Computed values

PBEsol predicts that tetragonal ordered MgSe0.4Te0.6 [I-4m2] (+0.8% uniaxial strain along [001]) (remark: without LO-TO splitting) has a highest Γ-point phonon frequency of 298 cm-1.
PBEsol predicts that D03 Cu3Al (+1% biaxial strain in the (111) plane) (remark: without LO-TO splitting) has a highest Γ-point phonon frequency of 301 cm-1.
PET-OMat-S (machine-learned potential) predicts that rhombohedral Lu2InS [R-3m] (remark: without LO-TO splitting) has a highest Γ-point phonon frequency of 295 cm-1.
PET-OMat-S (machine-learned potential) predicts that In6PSb5 [C222] (at 0.5 GPa) (remark: without LO-TO splitting) has a highest Γ-point phonon frequency of 272 cm-1.
r2SCAN predicts that orthorhombic SrSc2O4 (strontium scandate) [Cmcm] (remark: without LO-TO splitting) has a highest Γ-point phonon frequency of 666 cm-1.
PBEsol gives orthorhombic MgSnO3 (magnesium metastannate) [Cmcm] (remark: without LO-TO splitting) a highest Γ-point phonon frequency of 660 cm-1.
r2SCAN gives BiGaSeO6 [P312] (remark: without LO-TO splitting) a highest Γ-point phonon frequency of 697 cm-1.
MACE-MPA-0 (machine-learned potential) gives trigonal TiRhZn [P-3m1] (remark: without LO-TO splitting) a highest Γ-point phonon frequency of 227 cm-1.
Stillinger-Weber (force field) predicts that rhombohedral ordered Cd0.8Hg0.2Te [R3m] (+4.5% shear strain between [11-20] and [0001]) (remark: without LO-TO splitting) has a highest Γ-point phonon frequency of 204 cm-1.
SG4 predicts that orthorhombic KTe (dipotassium ditelluride) [Pbam] (on the lattice of RbTe) (remark: without LO-TO splitting) has a highest Γ-point phonon frequency of 151 cm-1.
HSE06 predicts that rhombohedral GaB3N3P [R3m] (remark: without LO-TO splitting) has a highest Γ-point phonon frequency of 1201 cm-1.
r2SCAN predicts that cubic LaIr2 [Fd-3m] (remark: without LO-TO splitting) has a highest Γ-point phonon frequency of 192 cm-1.
PBEsol predicts that trigonal Sr3Ti2SnO9 [P-3m1] (-3.6% uniaxial strain along [11-20], other dimensions held) (remark: without LO-TO splitting) has a highest Γ-point phonon frequency of 874 cm-1.
HSE06 gives tetragonal BaAg2Sn2 [I4/mmm] (-0.75% biaxial strain in the (100) plane) (remark: without LO-TO splitting) a highest Γ-point phonon frequency of 164 cm-1.
MACE-MPA-0 (machine-learned potential) gives MoSi2-type HfPd2 (remark: without LO-TO splitting) a highest Γ-point phonon frequency of 181 cm-1.
PBEsol predicts that Cu2ZnPbTe4 [I-42m] (remark: without LO-TO splitting) has a highest Γ-point phonon frequency of 193 cm-1.
PET-OMat-S (machine-learned potential) gives orthorhombic Au2GeTe3 [Imm2] (remark: without LO-TO splitting) a highest Γ-point phonon frequency of 187 cm-1.
LDA gives hexagonal WH (tungsten monohydride) [P63/mmc] (-1.5% biaxial strain in the (0001) plane) (remark: without LO-TO splitting) a highest Γ-point phonon frequency of 1095 cm-1.
MACE-MPA-0 (machine-learned potential) gives D03 Fe3Ge (+1% biaxial strain in the (110) plane) (remark: without LO-TO splitting) a highest Γ-point phonon frequency of 245 cm-1.
MACE-MPA-0 (machine-learned potential) predicts that rhombohedral KNaLiP [R3m] (remark: without LO-TO splitting) has a highest Γ-point phonon frequency of 324 cm-1.
HSE06 predicts that monoclinic K2SnCd2Te4 [C2/m] (remark: without LO-TO splitting) has a highest Γ-point phonon frequency of 164 cm-1.
Stillinger-Weber (force field) predicts that trigonal Zn6S2Se3Te [P3m1] (remark: without LO-TO splitting) has a highest Γ-point phonon frequency of 430 cm-1.
PBEsol predicts that HfNbTa2Ge2 [Cmcm] (at 10 GPa) (remark: without LO-TO splitting) has a highest Γ-point phonon frequency of 295 cm-1.
r2SCAN predicts that L10 VPt (-2% biaxial strain in the (001) plane) (remark: without LO-TO splitting) has a highest Γ-point phonon frequency of 236 cm-1.